Simulation summary

When O5Ta2 (phase not stated) is measured, the electron affinity is 3.3 eV. The (010) surface plane of O₅Ta₂ (Pmmn, No. 59) (13.1 Å thick layer) was studied in DFT (PBE), where its CBM depth below vacuum equals 4.5 eV. The (010) surface plane of AlBNP (Cm, No. 8) (6.1 Å thick layer) was studied in PBE+D3(BJ), where its CBM depth below vacuum equals 3.7 eV. The (112̄0) surface plane of Ge₂Sn (P3̄m1, No. 164) (8.6-Å-thick slab passivated with hydrogen) was studied in DFT (r2SCAN), where its CBM depth below vacuum equals 3.8 eV. The (001) surface plane of CuP₂ (P2₁/c, No. 14) (13.9 Å thick layer) was studied in PBE+D3(BJ), where its CBM depth below vacuum equals 5.2 eV. The (111) surface plane of cubic F₂Sr (Fm3̄m, No. 225) (10.1 Å thick layer) was studied in rSCAN, where its CBM depth below vacuum equals 1.1 eV. The (100) surface of YNbO4 (P21) (15.3 Å film) was studied in DFT (r2SCAN), where its CBM depth below vacuum equals 3.9 eV. Within optB88-vdW, a sheet of Pt2S2TeSe (remark: doubtful) is found to have a CBM depth below vacuum of 5.3 eV. In the lab, the (110) surface of GaP (F-43m) shows an electron affinity of 3.45 eV (single crystal, (110) face, cleaved surface, approximate preliminary value, photoemission). The (110) surface plane of zinc-blende GaP (F4̄3m, No. 216) (3.8 Å thick layer) was studied in SCAN, where its CBM depth below vacuum equals 3.7 eV. A nanosheet of PtSSe (P2₁/m, No. 11) (number of layers: 2) was studied in PBE+D3(BJ), where its CBM depth below vacuum equals 4.6 eV. Within DFT (PBEsol), the (112̄0) surface plane of AsLi₃ (P6/mmm, No. 191) (11.3 Å thick layer) is found to have a CBM depth below vacuum of 3.2 eV. The (110) surface plane of sinoite (N₂OSi₂) (4.7 Å thick layer) was studied in RPBE, where its CBM depth below vacuum equals 3.3 eV. A (110) film of ZnSe (about 12 Å thick) was studied in DFT (PBE), where its CBM depth below vacuum equals 4.0 eV. Within DFT-LDA, the (112̄0) surface plane of AsGaInSb (R3m, No. 160) (4.4 Å thick layer) is found to have a CBM depth below vacuum of 3.9 eV. Within DFT (PBEsol), the (100) surface plane of ordered Cd₀.₆Hg₀.₄Te (I4̄m2, No. 119) (4.6 Å thick layer) is found to have a CBM depth below vacuum of 3.7 eV. The (112̄0) surface plane of CuGaSTe (R3m, No. 160) (4.0 Å thick layer) was studied in hybrid DFT (HSE06), where its CBM depth below vacuum equals 3.4 eV. Within DFT-LDA, the (110) surface plane of zinc-blende BP (9.6 Å thick layer) is found to have a CBM depth below vacuum of 5.3 eV. Within PBE+D3, a nanosheet of BiCl₄Li (C2/m, No. 12) (1-layer) is found to have a CBM depth below vacuum of 4.6 eV. A nanosheet of brucite H₂MgO₂ (number of layers: 2) was studied in optB86b-vdW, where its CBM depth below vacuum equals 1.6 eV. Within RPBE, the (010) surface plane of K₂PtS₂ (Immm, No. 71) (10.3 Å thick layer) is found to have a CBM depth below vacuum of 3.7 eV. The (11-20) surface of MgZnO2 (R3m) (8.2 Å film) was studied in DFT (PBE), where its CBM depth below vacuum equals 3.6 eV. Within DFT (PBE), a neutral La-on-Bi antisite in a sheet of LaBiI6 (32-atom cell) is found to have a CBM depth below vacuum of 3.7 eV. Within revPBE+D3(BJ), a sheet of CdCl2 (R-3m) (2 layers) is found to have a CBM depth below vacuum of 4.2 eV. The (010) surface plane of ordered InBr₀.₅I₀.₅ (Amm2, No. 38) (9.3 Å thick layer) was studied in hybrid DFT (HSE06), where its CBM depth below vacuum equals 3.4 eV. A sheet of WMoTe2S2 was studied in HSEsol, where its CBM depth below vacuum equals 3.6 eV. Within PBE+D3(BJ), a nanosheet of STeW (Cm, No. 8) (number of layers: 2) (remark: doubtful) is found to have a CBM depth below vacuum of 4.2 eV. Within AM05, the (110) surface of MgCrO4 (I41/amd) (9.4 Å film) (remark: doubtful) is found to have a CBM depth below vacuum of 5.5 eV. Measurements on O2Si (amorphous) find an electron affinity of 0.9 eV (298 K). The (0001) surface plane of quartz (O₂Si) (P3₁21, No. 152) (7.3 Å thick layer) was studied in HSE06@PBE, where its CBM depth below vacuum equals 4.3 eV. Within DFT (PBE), the (112̄0) surface plane of As₂O₆Pb (P3̄1m, No. 162) (7.5 Å thick layer) is found to have a CBM depth below vacuum of 4.4 eV. Experimentally, AlN (wurtzite, P63mc) has an electron affinity of 1.9 eV (298 K). Within DFT (PBEsol), the (10-10) surface of wurtzite AlN (P63mc) (13.5 Å film) is found to have a CBM depth below vacuum of 3.0 eV. Within HSE06@PBE, a nanosheet of Ga₆S₂Se₃Te (Cm, No. 8) (number of layers: 2) (remark: doubtful) is found to have a CBM depth below vacuum of 4.0 eV. The (110) surface of ZrTiO4 (Pmc21) (3.6 Å film) was studied in DFT (PBEsol), where its CBM depth below vacuum equals 3.7 eV. A sheet of NbOBrI (C2) (1 layer) was studied in HSE06@PBE, where its CBM depth below vacuum equals 4.2 eV.